DFT results

Within revPBE, MoSi2-type Au2Al (on the lattice of MnAu2) is found to have an electronic DOS in a window of about ±0.2 eV centered on the Fermi energy of 0.236 states/eV per atom and a Fermi-surface average of vF of 11.82 10⁵ m/s. Within DFT-PBEsol, TaIrCo2 (P4/mmm) is found to have an electronic DOS in a window of about ±0.2 eV centered on the Fermi energy of 0.802 states/eV per atom, a Fermi-surface average of vF of 3.114 10⁵ m/s, a VRH shear modulus G of 166.6 GPa, a Young's modulus (Voigt–Reuss–Hill average) of 421.4 GPa, a c11 of 459.8 GPa and a c12 of 251.9 GPa. Within AM05, cubic Ru2BaSrO6 (Fm-3m, No. 225) (-4.5% biaxial strain in the (001) plane, other dimensions held) is found to have an electronic DOS in a window of about ±0.2 eV centered on the Fermi energy of 0.829 states/eV per atom. CoCu (P63/mmc) (+0.8% uniaxial strain along [1-100]) was studied in DFT-PBEsol, where its electronic DOS in a window of about ±0.2 eV centered on the Fermi energy equals 1.054 states/eV per atom, its Fermi-surface average of vF equals 3.080 10⁵ m/s, its spin polarization near the Fermi level equals -66.72 %, its maximum local spin moment equals 1.528 μ_B, its E_strain equals 0.509 meV/atom and its σ (uniaxial, tension positive) equals 1.898 GPa. Within PW91, cubic BiCuRhLi (F-43m, No. 216) is found to have an electronic DOS in a window of about ±0.2 eV centered on the Fermi energy of 0.596 states/eV per atom and a Fermi-surface average of vF of 5.151 10⁵ m/s. monoclinic trivanadium tetrasulfide (V3S4) (C2/m, No. 12) was studied in DFT-PBEsol, where its electronic DOS in a window of about ±0.2 eV centered on the Fermi energy equals 0.524 states/eV per atom, its spin polarization near the Fermi level equals 6.71 % and its maximum local spin moment equals 1.434 μ_B. Within RPBE, tetragonal B3SbP4 (P-4m2, No. 115) is found to have an electronic DOS in a window of about ±0.2 eV centered on the Fermi energy of 0.191 states/eV per atom. tetragonal IrCoSi4 (P4/mmm, No. 123) was studied in DFT (LDA), where its electronic DOS in a window of about ±0.2 eV centered on the Fermi energy equals 0.351 states/eV per atom. Within DFT-PBE, tetragonal NbZrO4 (P4/mmm, No. 123) (+2.4% uniaxial strain along [001]) is found to have an electronic DOS in a window of about ±0.2 eV centered on the Fermi energy of 0.777 states/eV per atom, an E_strain of 8.114 meV/atom and a σ (uniaxial, tension positive) of 10.13 GPa. CoRu2 (Fm-3m) (on the lattice of CoCu2) was studied in DFT-PBEsol, where its electronic DOS in a window of about ±0.2 eV centered on the Fermi energy equals 1.453 states/eV per atom, its Fermi-surface average of vF equals 3.315 10⁵ m/s, its spin polarization near the Fermi level equals -13.16 % and its maximum local spin moment equals 0.893 μ_B. Within DFT-PBEsol, tetragonal NbZrPb2O6 (P4/mmm, No. 123) (-2.4% uniaxial strain along [100]) is found to have an electronic DOS in a window of about ±0.2 eV centered on the Fermi energy of 0.381 states/eV per atom, an E_strain of 2.061 meV/atom and a σ (uniaxial, tension positive) of -2.312 GPa. monoclinic SnZrS2Se2 (Cm, No. 8) (+2.4% biaxial strain in the (100) plane) was studied in PBE+D3(BJ), where its electronic DOS in a window of about ±0.2 eV centered on the Fermi energy equals 0.197 states/eV per atom, its E_strain equals 8.527 meV/atom and its average of the two in-plane principal stresses (tension taken as positive) equals 2.478 GPa. Within AM05, rhombohedral GaPbAg4La2 (R-3m, No. 166) (+5.4% shear strain between [1-100] and [0001]) is found to have an electronic DOS in a window of about ±0.2 eV centered on the Fermi energy of 0.276 states/eV per atom. Within DFT-PBEsol, rhombohedral ZnPbTe2 (R-3m, No. 166) (at 1 GPa) is found to have an electronic DOS in a window of about ±0.2 eV centered on the Fermi energy of 0.220 states/eV per atom and a Fermi-surface average of vF of 6.379 10⁵ m/s. orthorhombic NiRu3 (Pmmm, No. 47) (at 2.5 GPa) was studied in rev-vdW-DF2, where its electronic DOS in a window of about ±0.2 eV centered on the Fermi energy equals 1.236 states/eV per atom and its Fermi-surface average of vF equals 3.720 10⁵ m/s. rhombohedral VZrCSi (R3m, No. 160) (on the lattice of ZrTaCSi) was studied in DFT-PBEsol, where its electronic DOS in a window of about ±0.2 eV centered on the Fermi energy equals 0.731 states/eV per atom, its Fermi-surface average of vF equals 2.796 10⁵ m/s, its spin polarization near the Fermi level equals -4.93 % and its maximum local spin moment equals 0.321 μ_B.